Simulation summary

Within HSE06 with spin–orbit coupling, monoclinic aluminum selenide Al2Se5 in C2/m is found to have a undoped Seebeck coefficient (900 K) of -437 μV/K.
Within r2SCAN with spin–orbit coupling, trigonal Sr5Bi2Te2S6 in P-3m1 (remark: The undoped crystal's own electrons and holes change the coefficient by 10 μV/K or more up to 10¹⁸ per cm³ at 600 K and up to 10¹⁹ at 900 K, and the second set's often at heavier doping and lower temperature too. Those values, of which some even have their sign reversed, hang on the gap, and on giving electrons and holes the same relaxation time. r2SCAN usually makes a gap too narrow. HSE06 gives these bands a gap of 0.61 eV) is found to have a undoped Seebeck coefficient (c, 300 K) of 181 μV/K.
half-Heusler TiRhSb in F-43m was studied in HSE06 with spin–orbit coupling, where its undoped Seebeck coefficient (900 K) equals 308 μV/K.
Within HSE06 with spin–orbit coupling, orthorhombic barium silicide Ba2Si in Pnma is found to have a undoped Seebeck coefficient (900 K) of -44 μV/K.
hexagonal GeSb2Te4 was studied in r2SCAN with spin–orbit coupling (remark: The undoped crystal's own electrons and holes change the coefficient by 10 μV/K or more up to 10¹⁸ per cm³ at 300 K, up to 10¹⁹ at 600 K and up to 10²⁰ at 900 K, and the second set's often at heavier doping and lower temperature too. Those values hang on the gap, and on giving electrons and holes the same relaxation time. r2SCAN usually makes a gap too narrow. HSE06 gives these bands a gap of 0.21 eV), where its undoped Seebeck coefficient (300 K) equals 17 μV/K, its undoped Seebeck coefficient (600 K) equals 49 μV/K and its undoped Seebeck coefficient (900 K) equals 37 μV/K.
Within HSE06 with spin–orbit coupling, hexagonal titanium aluminum carbide Ti3AlC2 in P63/mmc is found to have a undoped Seebeck coefficient (c, 300 K) of -6 μV/K, a undoped Seebeck coefficient (c, 600 K) of -11 μV/K and a undoped Seebeck coefficient (c, 900 K) of -17 μV/K.
Within r2SCAN with spin–orbit coupling, monoclinic platinum gold fluoride PtAu2F6 in P21/c (remark: The undoped crystal's own electrons and holes change the coefficient by 10 μV/K or more up to 10¹⁹ per cm³ at 600 K and up to 10²⁰ at 900 K, and the second set's often at heavier doping and lower temperature too. Those values hang on the gap, and on giving electrons and holes the same relaxation time. r2SCAN usually makes a gap too narrow. HSE06 gives these bands a gap of 1.52 eV) is found to have a undoped Seebeck coefficient (300 K) of 35 μV/K.
Within r2SCAN with spin–orbit coupling, orthorhombic YAsTe in Pnma (remark: The undoped crystal's own electrons and holes change the coefficient by 10 μV/K or more up to 10²¹ per cm³ at 300 K, up to 10²¹ at 600 K and up to 10²¹ at 900 K, and the second set's often at heavier doping and lower temperature too. Those values, of which some even have their sign reversed, hang on the overlap, and on giving electrons and holes the same relaxation time. r2SCAN can close a real gap. HSE06 gives these bands no gap) is found to have a undoped Seebeck coefficient (a, 300 K) of 54 μV/K, a undoped Seebeck coefficient (a, 600 K) of 76 μV/K and a undoped Seebeck coefficient (a, 900 K) of 90 μV/K.
monoclinic As2SeS2 in P21/c was studied in HSE06 with spin–orbit coupling, where its undoped Seebeck coefficient (second, 900 K) equals -92 μV/K and its undoped Seebeck coefficient (third, 900 K) equals -6 μV/K.
Within r2SCAN with spin–orbit coupling, tetragonal lithium copper oxide Li3CuO3 in P42/mnm (remark: The undoped crystal's own electrons and holes change the coefficient by 10 μV/K or more up to 10¹⁸ per cm³ at 900 K, and the second set's often at heavier doping and lower temperature too. Those values hang on the gap, and on giving electrons and holes the same relaxation time. r2SCAN usually makes a gap too narrow. HSE06 gives these bands a gap of 2.93 eV; The holes are so heavy that they may hop rather than move in bands, which the calculation assumes) is found to have a undoped Seebeck coefficient (c, 900 K) of -351 μV/K.
CaTe2 in I4/mcm was studied in HSE06 with spin–orbit coupling, where its undoped Seebeck coefficient (300 K) equals 39 μV/K.
orthorhombic rhenium phosphide ReP3 in Pnma was studied in r2SCAN with spin–orbit coupling (remark: The undoped crystal's own electrons and holes change the coefficient by 10 μV/K or more up to 10¹⁸ per cm³ at 300 K, up to 10²⁰ at 600 K and up to 10²⁰ at 900 K, and the second set's often at heavier doping and lower temperature too. Those values, of which some even have their sign reversed, hang on the gap, and on giving electrons and holes the same relaxation time. r2SCAN usually makes a gap too narrow. HSE06 gives these bands a gap of 0.39 eV), where its undoped Seebeck coefficient (a, 300 K) equals 5 μV/K, its undoped Seebeck coefficient (a, 600 K) equals 8 μV/K and its undoped Seebeck coefficient (b, 300 K) equals -28 μV/K.
rhombohedral bismuth indium sulfide Bi3InS6 in R3m was studied in HSE06 with spin–orbit coupling, where its undoped Seebeck coefficient (c, 600 K) equals 712 μV/K and its undoped Seebeck coefficient (c, 900 K) equals 573 μV/K.
Within HSE06 with spin–orbit coupling, chalcopyrite ZnGeP2 is found to have a undoped Seebeck coefficient (900 K) of -10 μV/K.
HfGeTe in P4/nmm was studied in HSE06 with spin–orbit coupling, where its undoped Seebeck coefficient (a, 600 K) equals -3 μV/K and its undoped Seebeck coefficient (c, 300 K) equals -12 μV/K.
Within HSE06 with spin–orbit coupling, rhombohedral Sb2Te3 in R-3m is found to have a undoped Seebeck coefficient (600 K) of 22 μV/K and a undoped Seebeck coefficient (900 K) of 28 μV/K.